DFT results

compound	symmetry	system	theory	remark	result
ICl	Cm	neutral Cl vacancy (1-fold site), 32-atom cell	r2SCAN+D3(BJ)	-	mean radial displacement of the defect's first coordination shell (positive outward) -0.889 Å; greatest distance moved by any host atom 1.023 Å
ordered Cd$_{0.875}$Zn$_{0.125}$S	Imm2	point defect $\mathrm{v_{Cd}}^{0}$ (site 3 of 4), 32 atoms/cell	r²SCAN	-	mean radial displacement of the defect's first coordination shell (positive outward) 0.100 Å; greatest distance moved by any host atom 0.255 Å
Mg$_{2}$Cd$_{5}$S$_{5}$Se$_{2}$	Cm	point defect $\mathrm{v_{Mg}}^{0}$ (next to 3 S and 1 Se), 28 atoms/cell	r²SCAN	-	mean radial displacement of the defect's first coordination shell (positive outward) 0.120 Å; greatest distance moved by any host atom 0.430 Å
In$_{3}$Sn$_{5}$	Pmmm	point defect $\mathrm{v_{In}}^{0}$ (next to 2 In and 10 Sn), 32 atoms/cell	r²SCAN	-	mean radial displacement of the defect's first coordination shell (positive outward) -0.164 Å; greatest distance moved by any host atom 0.455 Å
PtAl$_{4}$Si	R-3m	point defect $\mathrm{v_{Pt}}^{0}$, 24 atoms/cell	r²SCAN	-	mean radial displacement of the defect's first coordination shell (positive outward) -0.163 Å; greatest distance moved by any host atom 0.756 Å
Rb$_{2}$VF$_{4}$	I4/mmm	point defect $\mathrm{Va_{F}}^{0}$ (next to 2 V), 28 atoms/cell	r²SCAN	-	mean radial displacement of the defect's first coordination shell (positive outward) -0.080 Å; greatest distance moved by any host atom 0.124 Å
Al$_{5}$N$_{4}$P	I-4m2	point defect $\mathrm{P_{N}}^{0}$ (site 1 of 2), 50 atoms/cell	r²SCAN	-	mean radial displacement of the defect's first coordination shell (positive outward) 0.333 Å; greatest distance moved by any host atom 0.455 Å
ordered In$_{0.75}$Ga$_{0.125}$Al$_{0.125}$N	Cm	point defect $\mathrm{v_{In}}^{0}$ (site 6 of 6), 32 atoms/cell	r²SCAN	-	mean radial displacement of the defect's first coordination shell (positive outward) 0.165 Å; greatest distance moved by any host atom 0.238 Å
Ta$_{2}$Ir$_{2}$Au	P4/mbm	point defect $\mathrm{v_{Au}}^{0}$, 30 atoms/cell	r²SCAN	-	mean radial displacement of the defect's first coordination shell (positive outward) -0.015 Å; greatest distance moved by any host atom 0.113 Å
ordered NbAs$_{0.5}$P$_{0.5}$	Cm	point defect $\mathrm{v_{Nb}}^{0}$ (site 4 of 4), 24 atoms/cell	r²SCAN	-	mean radial displacement of the defect's first coordination shell (positive outward) -0.022 Å; greatest distance moved by any host atom 0.107 Å
GeSiCSn	Pm	point defect $\mathrm{v_{Ge}}^{0}$ (next to 3 Si and 1 Sn), 32 atoms/cell	r²SCAN	-	mean radial displacement of the defect's first coordination shell (positive outward) -0.250 Å; greatest distance moved by any host atom 0.426 Å
TiCu$_{2}$Ge	P4/mmm	point defect $\mathrm{Cu_{Ti}}^{0}$, 32 atoms/cell	r²SCAN	-	mean radial displacement of the defect's first coordination shell (positive outward) -0.040 Å; greatest distance moved by any host atom 0.059 Å
ZnCrAlS$_{4}$	Imma	point defect $\mathrm{Al_{Zn}}^{0}$, 28 atoms/cell	r²SCAN	-	mean radial displacement of the defect's first coordination shell (positive outward) -0.052 Å; greatest distance moved by any host atom 0.061 Å
V$_{2}$FeNiSn$_{2}$	I-42d	point defect $\mathrm{Va_{Sn}}^{0}$, 24 atoms/cell	GGA-PBEsol	-	mean radial displacement of the defect's first coordination shell (positive outward) -0.216 Å; greatest distance moved by any host atom 1.257 Å
MgLaSn	P4/nmm	neutral Mg-on-Sn antisite, 24-atom cell	r²SCAN	-	mean radial displacement of the defect's first coordination shell (positive outward) -0.002 Å; greatest distance moved by any host atom 0.050 Å
Ca$_{2}$HfPt$_{7}$P$_{3}$	I-4m2	point defect $\mathrm{Ca_{Pt}}^{0}$ (site 3 of 4), 26 atoms/cell	r²SCAN	doubtful: the result may have an error that comes from the set-up or the analysis	mean radial displacement of the defect's first coordination shell (positive outward) 0.208 Å
V$_{4}$Cr$_{3}$Ru	Pmmm	point defect $\mathrm{Va_{V}}^{0}$ (next to 6 Cr, 2 Ru and 6 V), 32 atoms/cell	r²SCAN	-	mean radial displacement of the defect's first coordination shell (positive outward) -0.025 Å; greatest distance moved by any host atom 0.059 Å
ordered Sn$_{0.25}$Si$_{0.25}$Ge$_{0.5}$	Cm	point defect $\mathrm{Ge_{Si}}^{0}$ (site 2 of 4), 32 atoms/cell	HSE06	-	mean radial displacement of the defect's first coordination shell (positive outward) 0.040 Å; greatest distance moved by any host atom 0.054 Å
LaPt4Ni	P-31m	neutral La vacancy (next to 18 Pt), 36-atom cell	r²SCAN	-	mean radial displacement of the defect's first coordination shell (positive outward) -0.028 Å; greatest distance moved by any host atom 0.115 Å
ordered HgSe$_{0.75}$Te$_{0.25}$	Pmn2$_{1}$	point defect $\mathrm{v_{Hg}}^{0}$ (site 1 of 3), 32 atoms/cell	r²SCAN	-	mean radial displacement of the defect's first coordination shell (positive outward) -0.206 Å; greatest distance moved by any host atom 0.378 Å
Ni2P2O7	C2/m	neutral O vacancy (site 1 of 3), 33-atom cell	HSE06	not the ground state	mean radial displacement of the defect's first coordination shell (positive outward) -0.443 Å; greatest distance moved by any host atom 0.445 Å
InAl4As3Sb2	Cm	neutral As-on-Al antisite (next to 2 As and 2 Sb), 30-atom cell	r²SCAN	-	mean radial displacement of the defect's first coordination shell (positive outward) 0.132 Å; greatest distance moved by any host atom 0.227 Å
ordered Mg$_{0.2}$Cd$_{0.8}$Se$_{0.2}$Te$_{0.8}$	Cm	point defect $\mathrm{v_{Te}}^{0}$ (site 2 of 4), 30 atoms/cell	r²SCAN	-	mean radial displacement of the defect's first coordination shell (positive outward) -0.398 Å; greatest distance moved by any host atom 0.856 Å
PdSn$_{2}$	Fm-3m	point defect $\mathrm{v_{Pd}}^{0}$, 24 atoms/cell	r²SCAN	-	mean radial displacement of the defect's first coordination shell (positive outward) -0.081 Å; greatest distance moved by any host atom 0.082 Å
Ag$_{2}$ZnCl$_{4}$	I-4	point defect $\mathrm{v_{Cl}}^{0}$, 35 atoms/cell	r²SCAN	-	mean radial displacement of the defect's first coordination shell (positive outward) -0.687 Å; greatest distance moved by any host atom 0.819 Å
MoIr3O8	R-3	neutral O vacancy (next to 2 Ir and 1 Mo), 24-atom cell	r²SCAN	-	mean radial displacement of the defect's first coordination shell (positive outward) -0.037 Å; greatest distance moved by any host atom 0.193 Å
MoNiAu$_{2}$	P4mm	point defect $\mathrm{Ni_{Au}}^{0}$ (next to 8 Au and 4 Ni), 32 atoms/cell	r²SCAN	-	mean radial displacement of the defect's first coordination shell (positive outward) -0.063 Å; greatest distance moved by any host atom 0.097 Å
Y$_{2}$HfN$_{3}$	P-3m1	point defect $\mathrm{Y_{Hf}}^{0}$, 24 atoms/cell	r²SCAN	-	mean radial displacement of the defect's first coordination shell (positive outward) 0.086 Å; greatest distance moved by any host atom 0.086 Å
Zr$_{2}$TaWC$_{4}$	P2/m	point defect $\mathrm{v_{Zr}}^{0}$ (site 1 of 2), 32 atoms/cell	r²SCAN	-	mean radial displacement of the defect's first coordination shell (positive outward) 0.060 Å; greatest distance moved by any host atom 0.168 Å
In6P2As3Sb	P1	neutral In vacancy (site 3 of 6), 24-atom cell	r²SCAN	-	mean radial displacement of the defect's first coordination shell (positive outward) -0.648 Å; greatest distance moved by any host atom 2.418 Å
CaAu$_{2}$GaGe	P4/nmm	point defect $\mathrm{Au_{Ca}}^{0}$, 30 atoms/cell	r²SCAN	-	mean radial displacement of the defect's first coordination shell (positive outward) 0.011 Å; greatest distance moved by any host atom 0.106 Å
SrNiTeO$_{6}$	P312	point defect $\mathrm{v_{O}}^{0}$, 27 atoms/cell	HSE06	-	mean radial displacement of the defect's first coordination shell (positive outward) 0.208 Å; greatest distance moved by any host atom 0.319 Å